Computed values

- (101)-oriented α-cristobalite SiO2 with a single-silanol surface concentration of 4.9 × 10¹⁴ cm⁻², C atom (in a molecule with no bond to the surface; bonded to 2 O and C) of intact adsorbed CF3COOH, areal coverage of 0.61 per square nanometer: r2SCAN ΔSCF on r2SCAN+rVV10 geometries (remark: its lab check passed, but had no case like this; less sure, as electrons probably drifted into a level that the hole pulls down) carbon 1s ionisation energy referred to the adsorbate-free surface's vacuum level after calibration against a single measured line 295.85 eV